Calculated properties

Q: What does DFT-r2SCAN give for the (001) facet of YAu in Cmcm (YAu-terminated, with YAu beneath)?
A: The outer atoms move out from slab middle (Y) is -0.11 Å and the outer atoms move out from slab middle (Au) is -0.08 Å.

Task: estimate the DFT-r2SCAN result for the (101) facet of NbRh in Pmma (Rh-terminated, with Nb beneath).
Answer: outer atoms move out from slab middle (Rh) -0.15 Å

Q: What does DFT-r2SCAN give for the (010) surface of Hf4CuSi4 in C2/m (ending in Hf4CuSi4 over Hf4CuSi4)?
A: The outer atoms move out from slab middle (Hf) is -0.12 Å, the outer atoms move out from slab middle (Si) is 0.08 Å and the outer atoms move out from slab middle (Cu) is -0.02 Å.

Q: What does DFT-r2SCAN give for the (100) surface of Mg2WO5 in Cmcm (ending in Mg2WO5 over Mg2WO5)?
A: The outer atoms move out from slab middle (W) is 0.01 Å.

Q: What does DFT-r2SCAN give for the (110) facet of Cr3IrN in Pm-3m (terminated by a half layer of Cr, with CrIrN beneath)?
A: The outer atoms move out from slab middle (Cr) is -0.24 Å.

Task: estimate the DFT-r2SCAN result for the (111) surface of Mg6Ga2N in Fm-3m (ending in Mg3Ga over N).
Answer: outer atoms move out from slab middle (Mg) -0.01 Å and outer atoms move out from slab middle (Ga) 0.11 Å

Task: estimate the DFT-r2SCAN result for the (10-11) facet of Li9Al4Sn5 in P-3m1 (terminated by a half layer of Li, with Sn beneath).
Answer: outer atoms move out from slab middle (Li) 0.79 Å

Q: What does r²SCAN+rVV10 give for the (110) surface of Rb2Se3 in Cmc21 (ending in Rb over Se and Se)?
A: The outer atoms move out from slab middle (Rb) is -0.12 Å.

Q: What does DFT-r2SCAN give for the (100) facet of ZrCuSi2 in P4/nmm (ZrCuSi2-terminated, with ZrCuSi2 beneath)?
A: The outer atoms move out from slab middle (Zr) is -0.08 Å and the outer atoms move out from slab middle (Cu) is -0.07 Å.

Task: estimate the DFT-r2SCAN result for the (100) surface of Ba3Sc2O5F2 in I4/mmm (ending in Ba3Sc2O5F2 over Ba3Sc2O5F2).
Answer: outer atoms move out from slab middle (Sc) -0.11 Å and outer atoms move out from slab middle (F) -0.51 Å

Q: What does DFT-r2SCAN give for the (101) facet of Sr5Ga6O14 in P2_1/c (terminated by a half layer of O, with a half layer of O and O beneath)?
A: The outer atoms move out from slab middle (O) is -0.38 Å.

Q: What does DFT-r2SCAN give for the (11-2) facet of Ni5Ge in C2/m (Ni5Ge-terminated, with Ni5Ge beneath)?
A: The outer atoms move out from slab middle (Ni) is -0.04 Å and the outer atoms move out from slab middle (Ge) is 0.07 Å.

Q: What does DFT-r2SCAN give for the (010) facet of PuOsB4 in Cmmm (Pu-terminated, with 2 B beneath)?
A: The outer atoms move out from slab middle (Pu) is 0.04 Å.

Q: What does DFT-r2SCAN give for the (111) surface of B2 YIn in Pm-3m (ending in half a plane of In over Y)?
A: The outer atoms move out from slab middle (In) is -0.23 Å.

Q: What does DFT-r2SCAN give for the (101) surface of Sc4GeS3 in I4/mmm (ending in half a plane of ScS over ScS and ScGe)?
A: The outer atoms move out from slab middle (S) is 0.09 Å and the outer atoms move out from slab middle (Sc) is -0.21 Å.

Task: estimate the r²SCAN+rVV10 result for the (100) facet of Pb3P2S8 in P2_13 (terminated by S (out of 3 S), with S, Pb, 2 S (out of 3 S) and P beneath).
Answer: outer atoms move out from slab middle (S) 0.16 Å

Q: What does DFT-r2SCAN give for the (010) facet of Sr6Ge5N2 in Pmmn (Ge-terminated, with Sr, Sr, Ge and N beneath)?
A: The outer atoms move out from slab middle (Ge) is -0.27 Å.

Task: estimate the DFT-r2SCAN result for the (101) facet of α-MgPd3 (terminated by a half layer of Pd, with Mg, Pd and Pd beneath).
Answer: outer atoms move out from slab middle (Pd) -0.16 Å

Task: estimate the r²SCAN+rVV10 result for the (110) facet of CaSb2F8 in C2/m (F-terminated, with F and Sb beneath).
Answer: outer atoms move out from slab middle (F) -0.21 Å

Q: What does r²SCAN+rVV10 give for the (001) surface of CaLaSb4 in Cmmm (ending in half a plane of Ca over 2 Sb)?
A: The outer atoms move out from slab middle (Ca) is -0.69 Å.

Task: estimate the r²SCAN+rVV10 result for the (100) facet of Y3Se4 in C2/m (terminated by a half layer of Y, with 2 Se beneath).
Answer: outer atoms move out from slab middle (Y) -0.46 Å

Task: estimate the DFT-r2SCAN result for the (101) facet of HgBeSe2 in I-42d (terminated by a half layer of Se, with Hg beneath).
Answer: outer atoms move out from slab middle (Se) 0.06 Å

Task: estimate the DFT-r2SCAN result for the (101) facet of CaBi2O6 in P4_2/mnm (O-terminated, with BiO beneath).
Answer: outer atoms move out from slab middle (O) 0.24 Å

Task: estimate the DFT-r2SCAN result for the (111) facet of RuAl6 in Cmcm (Al-terminated, with Al and 2 Al beneath).
Answer: outer atoms move out from slab middle (Al) -0.16 Å